First-principles data

| compound | space group | system | method | formation energy per atom [eV atom⁻¹] | experimental value |
|---|---|---|---|---|---|
| ordered W$_{0.5}$Mo$_{0.5}$O$_{2}$ | Cmmm | - | r2SCAN+U | -2.11 | - |
| LiAg7Al8O16 | P1 | - | r2SCANh | -2.22 | - |
| TaRhP | Pnma | - | r2SCAN+rVV10 | -0.88 | - |
| ScPt7Ge2 | I4/mmm | - | r2SCAN | -0.73 | - |
| ordered YMg$_{0.75}$Zn$_{0.25}$ | P4/mmm | - | r2SCAN | -0.18 | - |
| Zr$_{5}$C$_{4}$ | I4/m | - | PBEsol | -0.86 | - |
| VNiAl | Cmcm | - | r2SCAN | -0.45 | - |
| FePt15Se16 | Fmm2 | - | r2SCAN | -0.36 | - |
| LiPbI$_{3}$ (lithium lead iodide) | P2$_{1}$/m | - | r2SCAN | -1.00 | - |
| Li2CuCoO4 | Imma | - | r2SCAN | -1.51 | - |
| X2-lutetium oxyorthosilicate | - | - | r2SCAN | -3.62 | - |
| SnO | Cmce | - | rev-vdW-DF2 | -1.29 | SnO (P4/nmm): formation enthalpy = -280.7 kJ/mol (298 K) |
| La$_{7}$Ta$_{8}$VO$_{8}$N$_{16}$ | P1 | - | HSE06 | -1.96 | - |
| Rb$_{3}$YF$_{6}$ | I4/mmm | - | r2SCAN | -3.46 | - |
| AgZn$_{2}$InS$_{4}$ | I$\bar{4}$2m | - | r2SCAN | -0.76 | - |
| Be$_{31}$FeO$_{32}$ | Fmm2 | - | r2SCAN | -2.88 | - |
| TlSeS$_{2}$ | P1 | - | vdW-DF3-opt2 | -0.09 | - |
| NaLiGe4O9 | Pca21 | - | HSE06 | -1.82 | - |
| ScCu4P2 | P42/mnm | - | r2SCAN | -0.54 | - |
| CuAlSiSe$_{4}$ | I$\bar{4}$ | - | r2SCAN+rVV10 | -0.64 | - |
| Ag24Sb7CS32 | Cm | - | r2SCANh | -0.16 | - |
| Ta$_{3}$O$_{6}$N | C2/m | - | r2SCAN+rVV10 | -2.77 | - |
| Cs2SrTe2 | P21/c | no spin | r2SCAN | -1.50 | - |
| Si$_{7}$C | P$\bar{4}$3m | - | r2SCAN | 0.19 | - |